Computed values

| crystal | case | theory | remark | E − E(AbbA BcA) [meV per unit cell] | interlayer spacing d (between the facing atomic planes) [angstrom] | electrostatic potential offset between vacuum plateaus (top minus bottom) [mV] |
|---|---|---|---|---|---|---|
| parallel bilayer of MgCl2 on GaS midway between AbbA BcA and AbbA CaB stacking | stacking sequence read from the bottom up, capital letters denote anions, lattice-matched by strain | rev-vdW-DF2 | not checked against measurements | 10.32 | 3.242 | 92.7 |